With HSE06 on r²SCAN geometries, we obtain for an O atom (bonded to 1 In and 2 Ga; 3.07 Å from the defect) at an O vacancy (charge 0; the missing O was bonded to 1 In and 2 Ga; nearest metals In at 1.6 Å, Ga at 1.7 Å, Ga at 2.1 Å, Ga at 3.5 Å and Ga at 3.7 Å) in amorphous indium gallium zinc oxide with an atomic ratio of In:Ga:Zn = 1:2:1 (remark: such values missed their lab check; a learned potential made the glass) an oxygen-17 quadrupolar coupling C_Q of 4.69 MHz.

Calculations on an O atom (bonded to 2 In and 2 Ga at 1.86 to 2.36 Å) in amorphous In-Ga oxide (In:Ga = 1:5) (defect-free, quenched sample 1) with LAK on r²SCAN geometries (remark: such values missed their lab check; a learned potential made the glass) yield an oxygen-17 quadrupolar coupling C_Q of -3.02 MHz.

Calculations on an O atom (bonded to 4 In; 2.64 Å from the defect) at an O vacancy (charge 0; the missing O was bonded to 3 In; nearest metals In at 1.9 Å, In at 2.1 Å, In at 2.4 Å, Ga at 3.3 Å and Ga at 3.6 Å) in amorphous InGaZnO₄ with a low mass density of 4.75 g cm⁻³ with LAK on r²SCAN geometries (remark: such values missed their lab check; a learned potential made the glass) yield an oxygen-17 quadrupolar coupling C_Q of -3.37 MHz.

With r²SCAN with semicore states, we obtain for an O atom (bonded to 3 In and 1 Ga at 1.84 to 2.53 Å) in amorphous indium gallium zinc oxide with an atomic ratio of In:Ga:Zn = 3:1:2 (defect-free, quenched sample 3) (remark: such values missed their lab check; a learned potential made the glass) an oxygen-17 quadrupolar coupling C_Q of -3.05 MHz.

With HSE06 on r²SCAN geometries, we obtain for an O atom (bonded to 3 In; to 3 In and 1 Zn without the defect; 3.38 Å from the defect) at interstitial H (charge -1; as a hydroxyl; nearest metals Zn at 2.5 Å, Zn at 2.5 Å, Zn at 2.6 Å, In at 2.7 Å and In at 2.7 Å) in amorphous indium gallium zinc oxide with an atomic ratio of In:Ga:Zn = 2:1:3 (remark: such values missed their lab check; a learned potential made the glass; metals trap two of the electrons, and in HSE06 such forms are almost never as stable as charge +1; includes a lasting rearrangement of the glass) an oxygen-17 quadrupolar coupling C_Q of 4.37 MHz.

With HSE06 on r²SCAN geometries, we obtain for an O atom (bonded to 4 Ga at 1.82 to 2.28 Å) in Ga₂O₃ in the amorphous state (defect-free, quenched sample 2) (remark: such values missed their lab check; a learned potential made the glass) an oxygen-17 quadrupolar coupling C_Q of 2.72 MHz.

With LAK on r²SCAN geometries, we obtain for an O atom (bonded to 3 In and 1 Zn; 3.79 Å from the defect) at interstitial H (charge +1; as a hydroxyl; nearest metals Zn at 2.2 Å, Zn at 2.3 Å, Zn at 2.4 Å, In at 2.8 Å and In at 2.9 Å) in amorphous indium gallium zinc oxide with an atomic ratio of In:Ga:Zn = 5:1:6 (remark: such values missed their lab check; a learned potential made the glass) an oxygen-17 quadrupolar coupling C_Q of 3.07 MHz.

Calculations on an O atom (bonded to 3 In and 1 Zn; 2.94 Å from the defect) at an O vacancy holding two H (charge +2; as one H on metal and a hydroxyl; the missing O was bonded to 2 In and 1 Zn; nearest metals In at 2.0 Å, In at 2.1 Å, Zn at 2.3 Å, In at 3.2 Å and Zn at 3.3 Å) in amorphous indium gallium zinc oxide with an atomic ratio of In:Ga:Zn = 5:1:3 with HSE06 on r²SCAN geometries (remark: such values missed their lab check; a learned potential made the glass) yield an oxygen-17 quadrupolar coupling C_Q of 1.91 MHz.